{"formula": "otherwise H-saturated Si(110)", "case": "reaction AlCl3(g) → AlCl2* + Cl* (dissociative adsorption) at two bonded surface atoms (bare Si and bare Si), lateral cell area of 1.25 nm²", "xc": "HSE06-D3(BJ)//r2SCAN+rVV10", "remark": "not checked against measurements", "overall reaction energy, from the separated reactants to the product [eV]": -2.32}
{"formula": "a-SiO2 (4.1 F/nm²)", "case": "surface O atom (bonded to Si, and to Hf of the adsorbate; 0.1 Å below the adsorbate-free surface's top heavy atom) beside reacted Hf(OMe)4 (split into C3H9HfO3 (on O) and CH3O (on Si)), coverage = 0.69/nm2", "xc": "r2SCAN+rVV10", "remark": "one small patch, and a learned potential made the glass; the surface is metastable, as it has a lower form; other products may be lower", "interatomic distance between bonded O and Si atoms [Å]": 1.58, "bond length between surface O and adsorbate Hf [Å]": 2.00}
{"formula": "Zn in place of one Ru atom 2.3 Å below the stepped Ru(10-15) surface", "xc": "rev-vdW-DF2", "remark": "this method missed its lab check on pure metals", "E_f(Zn_Ru) with respect to solid Zn and Ru [eV]": 0.27, "ΔE_seg (this site minus the equivalent site at 3.9 Å depth) [eV]": -0.16}
{"formula": "the reaction HCOOH* → HCO* + OH* on Mo(110) precovered with 1.7 PhEt per nm²", "case": "1.75 nm² cell, PhEt: ethylbenzene", "xc": "rev-vdW-DF2", "remark": "this method missed its lab check on clean surfaces' barriers; the search may have missed a lower arrangement of the layer", "ETS − EIS, with the adsorbed reactant as initial state [eV]": 0.39, "reverse Ea relative to isolated adsorbed products [eV]": 1.71}
{"formula": "amorphous InGaZnO4 (cooled at 3 K/ps)", "case": "O atom (bonded to 1 In and 3 Zn at 1.96 to 2.18 Å), defect-free, quenched sample 2", "xc": "LAK on r2SCAN geometries", "remark": "such values missed their lab check; a learned potential made the glass", "nuclear quadrupole coupling constant C_Q of ¹⁷O [MHz]": -2.37}
{"formula": "monoclinic hafnia", "case": "vacancy–fluorine complex (Vac_O–F_O), charge -2, spin 1/2, on the O site with 4 Hf at a mean 2.20 Å and the O site with 3 Hf at a mean 2.08 Å, about C1 symmetry, nucleus: Hf with 6 O at 2.13 to 2.32 Å, 3.17 Å from the atom with the most spin", "xc": "PBEsol on HSE06 geometries", "atomic spin population (Voronoi partitioning) [electrons]": 0.163}